LAK gives Hf3ZrO8 (space group I-42m) (+2% biaxial strain in the (001) plane) (remark: doubtful) a reciprocal of the direction-averaged inverse hole effective mass of 1.436 mₑ.
DFT (LDA) predicts that HfZrN2O (space group I4mm) (remark: doubtful) has a reciprocal of the direction-averaged inverse hole effective mass of 0.583 mₑ.
DFT-PBEsol gives Li2Ge2Te3 (space group C2/m) a reciprocal of the direction-averaged inverse hole effective mass of 0.115 mₑ and a median optical excitation energy of 1.963 eV.
HSE06+D3 gives C10H6In2F4N4 (space group C2/m) (remark: doubtful) a reciprocal of the direction-averaged inverse hole effective mass of 2.976 mₑ.
r²SCAN+D3(BJ) predicts that C28H30O2S2 (space group P-1) (under 2 GPa) (remark: doubtful: the cell isn't fully relaxed) has a reciprocal of the direction-averaged inverse hole effective mass of 1.702 mₑ.
DFT-r2SCAN predicts that Rb2Pb2PAs (space group P3m1) has a reciprocal of the direction-averaged inverse hole effective mass of 0.458 mₑ, a Hill shear modulus of 14.49 GPa, an E_VRH of 36.28 GPa, an elastic stiffness constant C11 of 47.36 GPa and an elastic stiffness constant C12 of 16.51 GPa.
DFT-HSE06 gives LaScO3 (space group P2/c) (at the lattice parameters of LaLuO3) (remark: doubtful) a reciprocal of the direction-averaged inverse hole effective mass of 1.389 mₑ.
DFT-r2SCAN predicts that Sc2InGaO6 (space group R3) (uniaxial strain ∥ [11-20]: +1.5%, transverse dimensions constant) (remark: doubtful) has a reciprocal of the direction-averaged inverse hole effective mass of 2.036 mₑ.
EV93 predicts that Cs2LiNF6 (space group Fm-3m) (under 9 GPa) (remark: doubtful) has a reciprocal of the direction-averaged inverse hole effective mass of 4.011 mₑ.
DFT-r2SCAN predicts that LaYTa2O8 (space group C2) (under biaxial strain of -1% in the (001) plane) (remark: doubtful) has a reciprocal of the direction-averaged inverse hole effective mass of 2.067 mₑ.
rVV10 predicts that CSe2 (space group P42/mnm) (under 0.5 GPa) (remark: doubtful) has a reciprocal of the direction-averaged inverse hole effective mass of 0.768 mₑ.
DFT-PBEsol predicts that TiRhCoGe (space group R3m) (under biaxial strain of -0.8% in the (0001) plane) (remark: doubtful: the gap is so narrow that the bands may be inverted) has a reciprocal of the direction-averaged inverse hole effective mass of 0.441 mₑ.
DFT-r2SCAN predicts that MgMnTeO6 (space group P312) (under 4 GPa) (remark: not the ground state) has a reciprocal of the direction-averaged inverse hole effective mass of 2.703 mₑ and a largest atomic spin magnetic moment of 2.778 μ_B.
GLLB-SC predicts that Ba2GeSe2S2 (space group P21/m) (remark: doubtful) has a reciprocal of the direction-averaged inverse hole effective mass of 0.510 mₑ.
r²SCAN+D3(BJ)-ATM predicts that C6HCl2N3O6 (space group C2) (at 1.5 GPa) (remark: doubtful) has a reciprocal of the direction-averaged inverse hole effective mass of 4.136 mₑ.
DFT-r2SCAN gives Rb2MgF2I2 (space group I4/mmm) a reciprocal of the direction-averaged inverse hole effective mass of 1.002 mₑ, a Hill shear modulus of 9.30 GPa, an E_VRH of 24.12 GPa, an elastic stiffness constant C11 of 36.06 GPa and an elastic stiffness constant C12 of 34.06 GPa.
DFT-PBEsol predicts that ZnN6 (space group C2) (under biaxial strain of +2.4% in the (010) plane) has a reciprocal of the direction-averaged inverse hole effective mass of 1.865 mₑ, an E_strained − E_unstrained of 0.922 meV atom⁻¹ and an avg. in-plane stress (+ = tension) of 0.656 GPa.
GLLB-SC predicts that CdZn5Se4Te2 (space group P31m) (under biaxial strain of +1.6% in the (0001) plane) has a reciprocal of the direction-averaged inverse hole effective mass of 0.253 mₑ.
DFT (LDA) gives MgTl2HfTe4 (space group P4/nbm) a reciprocal of the direction-averaged inverse hole effective mass of 0.668 mₑ.
DFT-r2SCAN gives RbAgC2 (space group P42/mmc) (at the lattice parameters of CsAgC2) (remark: doubtful) a reciprocal of the direction-averaged inverse hole effective mass of 1.204 mₑ.
r²SCAN+D3(BJ) predicts that C10H10Cl2HgN6O2 (space group P-1) (under 4.5 GPa) has a reciprocal of the direction-averaged inverse hole effective mass of 1.390 mₑ.
DFT-PBEsol gives Sc2InB2N5 (space group P-1) a reciprocal of the direction-averaged inverse hole effective mass of 0.765 mₑ.
DFT-r2SCAN gives Cs2InH5 (space group P4/mmm) (-1% uniaxial strain along [110]) a reciprocal of the direction-averaged inverse hole effective mass of 0.807 mₑ, an E_strained − E_unstrained of 0.133 meV atom⁻¹ and a uniaxial stress σ (positive in tension) of -0.145 GPa.
rev-vdW-DF2 gives SrCaP4O8 (space group Cm) a reciprocal of the direction-averaged inverse hole effective mass of 1.222 mₑ and a median optical excitation energy of 7.527 eV.